Calculations on the complex formed by a substitutional zirconium impurity at the hafnium site and a vacant oxygen site in monoclinic HfO₂ (P2₁/c, No. 14) (on the O site with 4 Hf neighbours at a mean 2.20 Å, net spin 1 μB at charge -1 and 0 μB at charge -2) with DFT (r2SCAN) (remark: the spin is unsure; one charge would lose its carrier to a band; such values missed their lab check) yield a relaxation energy (charge -1, from the geometry of charge -2) of 0.57 eV, a Huang Rhys factor (charge -1, from the geometry of charge -2) of 13, an effective phonon energy (charge -1, along the -1/-2 configuration coordinate) of 29 meV, a relaxation energy (charge -2, from the geometry of charge -1) of 0.45 eV, a Huang Rhys factor (charge -2, from the geometry of charge -1) of 10 and an effective phonon energy (charge -2, along the -1/-2 configuration coordinate) of 26 meV.

With r2SCAN on r2SCAN+rVV10 geometries, we obtain for an O atom (bonded to O, and to 2 Ru of the surface) of intact adsorbed O2 on Ru(0001), with a quarter layer of O in hcp hollows (2×2) (coverage 0.99 per nm²) (remark: at best metastable, as a reacted form is lower) a Bader charge of O (ground state) of -0.43 e, a Bader charge of O (with the core hole, counting its charge) of -0.35 e and an adsorbate's gain of Bader electrons with the core hole (which overstates the charge transfer) of 0.85.

With r2SCAN+rVV10, we obtain for a surface Al atom (bonded to 6 Ni and 2 Al, and to O of the adsorbate; 0.2 Å above the adsorbate-free surface's top heavy atom) beside intact adsorbed EtOH on clean NiAl(110) slab (coverage 1.08 per nm²) a shortest bond length Al-Ni of 2.50 Å, a longest bond length Al-Ni of 2.67 Å, a shortest bond length Al-Al of 2.87 Å, a longest bond length Al-Al of 2.88 Å and a bond length Al-O (to the adsorbate) of 1.98 Å.

Calculations on the reaction O-H* + MoO2Cl2 → O-MoO2Cl* + HCl at a full inhibitor layer of 2,2,6,6-tetramethyl-3,5-heptanedione (enol) (bound by Hthd + OH* → C11H19O2* + H2O; 1.8 per nm²), less one molecule per cell, on a-Al₂O₃ slab with 7.2 surface OH per nm² (1.11 nm² cell) with optB88-vdW//r2SCAN+rVV10 (remark: not checked against measurements; one patch of a glass that a learned potential made; the slab has a lower form) yield a transition-state energy (relative to the separated reactants) of -1.04 eV, an activation barrier (from the adsorbed state) of 0.67 eV, a reaction energy (from the separated reactants to the adsorbed products) of -1.41 eV and a reaction energy (from the separated reactants to the separated products) of -0.94 eV.

Calculations on a substitutional manganese impurity at the gallium site in InGaZnO₄ (P2/m, No. 10) (with its cations ordered, net spin 4 μB at charge 0 and 5 μB at charge -1) with r2SCAN + one-dimensional multiphonon theory with HSE06 coupling (remark: one charge would lose its carrier to a band; from an extrapolated curve; other routes probably dominate; such values missed their lab check badly, and real capture can be far faster) yield a direct multiphonon capture cross-section at 300 K (hole capture at charge -1) of 6.2e-19 cm².

With ωB97X-D3(BJ), we obtain for the reactant complex of the gas-phase reaction Al(CH3CH(CH3)O)(CH3)2 + Si(OH)(OSiH3)3 → Al(CH3)2(OH) + Si(OSiH3)3(OCH(CH3)2) (singlet; second reactant: a molecular model of a lone silanol; surface modeled: silica) an entropy at 298 K and 1 bar relative to the separated reactants of -247.1 J/(mol K) and a total Hirshfeld charge on the first reactant's atoms of -0.17 e.

Calculations on the gas-phase dissociative ionization e⁻ + InH3(NHMe2) → InH3⁺ (as loosely held pieces) + HNMe2 + 2 e⁻ with ωB97M-V//ωB97X-D3(BJ) (remark: not checked against measurements) yield a thermochemical threshold energy at 0 K of 10.54 eV.

With r2SCAN+rVV10, we obtain for a slab model of the orthorhombic Pca21 ZrO₂ (101) surface (free-standing, 8 cation layers) (polar axis c, in-plane lattice relaxed, with areas as cut, with 1 × (OH⁻ added on the positive face and H⁺ added on the negative face) per 37 Å² cell) (remark: not checked against measurements) a surface energy (mean of both faces, relative to the crystal and free H2O at 0 K) of 1.32 J/m², an energy relative to the bulk monoclinic (P21/c) phase and free H2O at 0 K of 416.4 meV per cation and an energy of the crystal that it was cut from relative to the bulk monoclinic (P21/c) phase of 34.8 meV per cation.

With r2SCAN+rVV10, we obtain for the etch step (*CH2)2(*O)SiF + H(g) → (*CH2)(*O)SiHF + *CH2• (H• breaking the Si-C back bond, from the Si side; CH2 in place of two of the site's O neighbours) on hydroxylated α-cristobalite SiO₂(101) with 4.9 single silanols per nm² (1.63 nm² cell) a length of the new Si-H bond in the product of 1.47 Å.

Calculations on cleavage on the (100) plane of Ga₂O₃ (C2/m, No. 12) (β-gallia-type structure, axes b < c < a, β = 104°, cut between atomic planes 1.83 Å apart, with O outermost on both sides) with DFT (r2SCAN) yield a density of broken bonds of 11.3 per nm² and a longitudinal elastic stiffness along the plane's normal of 241 GPa.

With r2SCAN+SOC + Boltzmann transport with a constant relaxation time, we obtain for PdAsS (P2₁3, No. 198) (r2SCAN structure) (remark: the same calculation in r2SCAN missed its lab check on Hall coefficients for a constant mean free path; the mean Hall coefficient's sign depends on the scattering that is assumed) an ordinary weak-field Hall coefficient at 295 K (negative if electron-like) of -4.56 ×10⁻¹⁰ m³/C.

Calculations on rutile TiO2 with 1 Mg for Ti and 1 O vacancy in 8 formula units (lowest arrangement found, stress-free, space group Cm, the ideal rutile cell's axes a ≤ b) with DFT-PBEsol (remark: not checked against measurements; the cell is polar, so this may be a frozen ferroelectric's response; undoped rutile TiO2 comes out much too soft; includes local shifts around the defects) yield an ionic polarization from formal charges of 16.1 μC/cm².

Calculations on BH₂Br* → BH₂* + Br* on W(110) with harmonic transition-state theory on optB88-vdW//rev-vdW-DF2 (remark: the same calculation in rev-vdW-DF2 missed its lab check on barriers) yield a log10 of the forward rate constant in s⁻¹ (200 °C) of 12.6, a log10 of the forward rate constant in s⁻¹ (300 °C) of 12.7, a log10 of the forward rate constant in s⁻¹ (400 °C) of 12.7, a log10 of the backward rate constant in s⁻¹ (300 °C, per site at unit coverages) of 4.0 and a log10 of the reaction probability per collision from the gas (300 °C) of 0.0.

Calculations on an ordered monolayer of the thiol C18H38S (R-SH → RS* + ½ H2, R = octadecyl) on pristine Au(111) (4.58 molecules per nm², 1 per cell) with r2SCAN+rVV10 on rev-vdW-DF2 geometries (remark: this kind of calculation missed its lab check; without the metal adatoms that real thiolates bind; such changes were mostly too negative; without the herringbone reconstruction) yield a change in work function on coating of -1.34 eV.

With DD-PBE0 on HSE06 geometries, we obtain for a vacant magnesium site in rock-salt MgO (charge +1, spin 3/2, about C2v symmetry, nucleus: O with 5 Mg at 2.01 to 2.05 Å, 3.07 Å from the atom with the most spin) (remark: HSE06, which gave the structure, may spread the hole too far; the sign means little, as η is near 1) a quadrupole coupling eQVzz/h of ¹⁷O of -0.83 MHz.

Calculations on HgPt2Se3 (P-3m1) (r2SCAN structure) with r2SCAN + Boltzmann transport with a constant mean free path (remark: not checked against measurements) yield a transverse orbital magnetoresistance Δρ/ρ (averaged over three axes, with field times mean free path at 100 T nm) of 10 %, a transverse orbital magnetoresistance Δρ/ρ (averaged over three axes, with field times mean free path at 1000 T nm) of 290 %, a longitudinal orbital magnetoresistance Δρ/ρ (averaged over three axes, with field times mean free path at 100 T nm) of 3.8 % and a longitudinal orbital magnetoresistance Δρ/ρ (averaged over three axes, with field times mean free path at 1000 T nm) of 35 %.